Computed values

Task: estimate the harmonic transition-state theory on rev-vdW-DF2 result for the reaction CCHCHC(O)CHC* → CHCHC* + CCHCO* on Rh(111) (remark: this method missed its lab check on barriers).
Answer: log10(k$_1$/s⁻¹), forward step, T = 200 °C 4.8, log10(k$_1$/s⁻¹), forward step, T = 300 °C 6.3, log10(k$_1$/s⁻¹), forward step, T = 400 °C 7.4 and log10 of the reverse rate constant in s⁻¹ at 300 °C, per site at unit coverages 6.4